## LuBiTa2O8 (lutetium bismuth tantalum oxide) in I-4
HSE06 results
theoretical band gap: 4.7 eV

## RuMo2Se4 (ruthenium molybdenum selenide) in P1
r2SCAN results
theoretical band gap: 0.6 eV
experiment: RuMo2Se4 (Chevrel phase, R-3): band gap = 1.3 eV

## LiOH in R3m
r²SCAN+rVV10 results
theoretical band gap: 5.6 eV

## As2Te6Cl4 in C2
HSE06 results
theoretical band gap: 1.6 eV

## BaS2O3 in P21/m
HSE06 results
theoretical band gap: 5.1 eV

## Pa in I4/mmm, no spin
r2SCAN results
theoretical band gap: 0.0 eV
experiment: Pa (I4/mmm): band gap = 0 eV (a metal, no gap)

## CsSb2O3Br in Fmm2
r²SCAN+rVV10 results
theoretical band gap: 3.4 eV

## monoclinic TaNi3
PBE results
theoretical band gap: 0.0 eV

## SmPd2As2 (samarium palladium arsenide) in I4/mmm
r2SCAN results
remark: 4f levels left out
theoretical band gap: 0.0 eV

## CoSiAs2O6 in Ima2
r²SCAN+U results
theoretical band gap: 3.2 eV

## NiSiAs in P21/c
r2SCAN results
theoretical band gap: 0.0 eV

## NaBeP (sodium beryllium phosphide) in P63/mmc
DD-RSH-CAM results
theoretical band gap: 2.5 eV